Simulation summary

formula & theory & remark & result \\
\hline
I-43d Cu15Si4(100) on Pm-3m TiRe(100) & r²SCAN+rVV10 & - & W_sep 4.53 J/m^2; shortest interatomic distance across the interface 2.38 Å; Φ(Cu15Si4) − Φ(TiRe) 0.126 eV \\
Ir(111) on SnO2-ended BaSnO3(001) (cubic perovskite structure) & r²SCAN+rVV10 & this method failed a lab check: a work of adhesion's change between two substrates & W_sep 1.89 J/m^2; work of adhesion (lesser of the work of separation and twice the metal surface energy) 1.89 J/m^2; contact angle θ 110 deg \\
CaCN2(01-12) with a RbTbS2(0001) overlayer & r²SCAN+rVV10 & - & W_sep 0.168 J/m^2; shortest interatomic distance across the interface 3.32 Å; interfacial dipole -0.322 eV \\
CuGaS2(110) with a Mg2Si(110) overlayer & r²SCAN+rVV10 & - & W_sep 1.01 J/m^2; shortest interatomic distance across the interface 2.28 Å; interfacial dipole -0.808 eV \\
Bi2O2Te(103) with a Nb3Si2(110) overlayer & r²SCAN+rVV10 & this method failed a lab check: work of separation & W_sep 2.82 J/m^2 \\
FePt(001) with a PaN(100) overlayer & r²SCAN+rVV10 & - & W_sep 3.64 J/m^2; shortest interatomic distance across the interface 2.66 Å; Φ(PaN) − Φ(FePt) -2.40 eV \\
I4/mmm Ba4As2O(001) on C2/c ZnSiO3(110) & r²SCAN+rVV10 & - & W_sep 1.04 J/m^2; shortest interatomic distance across the interface 2.42 Å; interfacial dipole -1.27 eV \\
Immm Na2PtO2(001) on Pnma LaCrO3(100) & r²SCAN+rVV10 & - & W_sep 1.13 J/m^2; shortest interatomic distance across the interface 2.13 Å; interfacial dipole -2.23 eV \\
R-3m BaNiF6(11-20) on I4/mcm CsN3(110) & r²SCAN+rVV10 & - & W_sep 0.389 J/m^2; shortest interatomic distance across the interface 2.88 Å; interfacial dipole 3.51 eV \\
Co3O4(100) with a BaSrTi2O6(110) [perovskite (100)] overlayer & r²SCAN+rVV10 & - & W_sep 2.38 J/m^2; shortest interatomic distance across the interface 1.78 Å; interfacial dipole 0.328 eV \\
I4/mmm In(101) on P42/mnm MoO2(101), fit 2 & r²SCAN+rVV10 & - & W_sep 1.09 J/m^2; shortest interatomic distance across the interface 2.43 Å \\
Pd(111) on top of TiO2-terminated BaTiO3(001) (cubic perovskite structure) & r²SCAN+rVV10 & this method failed a lab check: a work of adhesion's change between two substrates & W_sep 1.49 J/m^2; work of adhesion (lesser of the work of separation and twice the metal surface energy) 1.49 J/m^2; contact angle θ 102 deg \\
TiRu(100) with a Mo3Si(100) overlayer & r²SCAN+rVV10 & - & W_sep 4.51 J/m^2; shortest interatomic distance across the interface 2.35 Å; Φ(Mo3Si) − Φ(TiRu) 0.145 eV \\
Y3TaO7(110) with an Ar(111) overlayer & r²SCAN+rVV10 & - & W_sep 0.188 J/m^2; shortest interatomic distance across the interface 3.14 Å; interfacial dipole -0.626 eV \\
AgYTe2(100) with a BeSiN2(010) overlayer & r²SCAN+rVV10 & - & W_sep 0.615 J/m^2; shortest interatomic distance across the interface 2.41 Å; interfacial dipole -0.678 eV \\
P63/mmc PtSn(10-11) on P63/mmc MoTe2(0001) & r²SCAN+rVV10 & this method failed a lab check: work of separation & W_sep 0.873 J/m^2 \\
Mg2Si(111) with a BaF2(111) overlayer & r²SCAN+rVV10 & - & W_sep 1.18 J/m^2; shortest interatomic distance across the interface 1.97 Å; interfacial dipole -1.77 eV \\
Fm-3m Ca(111) on P63/mmc Ru(0001) & r²SCAN+rVV10 & - & W_sep 2.59 J/m^2; shortest interatomic distance across the interface 2.77 Å; Φ(Ca) − Φ(Ru) -2.16 eV \\
P-6m2 MoP(0001) on P63/mmc Tb(0001) & r²SCAN+rVV10 & - & W_sep 3.98 J/m^2; shortest interatomic distance across the interface 2.67 Å; Φ(MoP) − Φ(Tb) 2.50 eV \\
Cr(110) on Zr-ended Zr2SnC(0001) (211 MAX structure) & r²SCAN+rVV10 & - & W_sep 4.27 J/m^2; work of adhesion (lesser of the work of separation and twice the metal surface energy) 4.27 J/m^2; contact angle θ 68.7 deg; interfacial separation 2.57 Å \\
Pt(111) on SiO2(110) (rutile structure) & r²SCAN+rVV10 & this method failed a lab check: a work of adhesion's change between two substrates & W_sep 0.910 J/m^2; work of adhesion (lesser of the work of separation and twice the metal surface energy) 0.911 J/m^2; contact angle θ 124 deg \\
bilayer ZnPS3 & r²SCAN+rVV10 & this method failed a lab check: work of separation & work of separation W_sep 0.256 J/m^2 \\
CaZn2As2(10-11) with a RuB2(001) overlayer, coincidence cell 3 & r²SCAN+rVV10 & this method failed a lab check: work of separation & W_sep 1.89 J/m^2 \\
P63/mmc SrIn2P2(0001) on P63/mmc MoTe2(0001) & r²SCAN+rVV10 & - & W_sep 0.761 J/m^2; shortest interatomic distance across the interface 3.01 Å; interfacial dipole -0.0498 eV \\
MgSe2(110) with a cubic HfO2(110) overlayer & r²SCAN+rVV10 & - & W_sep 1.41 J/m^2; shortest interatomic distance across the interface 1.87 Å; interfacial dipole -1.71 eV \\
HfW2(110) with a RuO2(100) overlayer & r²SCAN+rVV10 & - & W_sep 5.84 J/m^2; shortest interatomic distance across the interface 1.93 Å; Φ(RuO2) − Φ(HfW2) 2.09 eV \\
AlInAs2(100) [zincblende (110)] with a tetragonal YSi2(001) overlayer & r²SCAN+rVV10 & this method failed a lab check: work of separation & W_sep 1.02 J/m^2 \\
Sr2Sn(001) with a LaCuOS(001) overlayer & r²SCAN+rVV10 & - & W_sep 1.87 J/m^2; shortest interatomic distance across the interface 2.47 Å; interfacial dipole 1.95 eV \\
LaLuO3(100) with an InP(110) overlayer & r²SCAN+rVV10 & - & W_sep 1.36 J/m^2; shortest interatomic distance across the interface 2.13 Å; interfacial dipole 1.10 eV \\
F-43m ErNiSb(110) on P4/nmm BiOF(001) & r²SCAN+rVV10 & - & W_sep 1.46 J/m^2; shortest interatomic distance across the interface 2.10 Å; interfacial dipole -0.485 eV \\
Ge(111) with a t-HfO2(101) overlayer, coincidence cell 2 & r²SCAN+rVV10 & - & W_sep 1.04 J/m^2; shortest interatomic distance across the interface 1.90 Å; interfacial dipole -1.03 eV \\
BiOBr(001) with an Al(100) overlayer & r²SCAN+rVV10 & this method failed a lab check: work of separation & W_sep 0.267 J/m^2 \\